Computed values

Hf$_{2}$MoSb$_{2}$V [P-4m2]
functional: r2SCAN
volume: 19.5 Å³ per atom

α-Cu3V2O8 [P-1]
functional: r²SCAN+U
magnetic moment per atom: 0.00 Bohr magnetons per atom

VPd5 [P4/mmm]
functional: r2SCAN
formation enthalpy: -0.21 eV/atom

CMnNb$_{3}$ [P4/nmm], double counting: fixed, kelvin: 600
functional: r²SCAN+DMFT at 600 K with a fixed double counting
magnetic-ion share of the DMFT DOS at the gap edge where that share is smaller (0 if gapless or if a wide band sets the gap): 0.00 %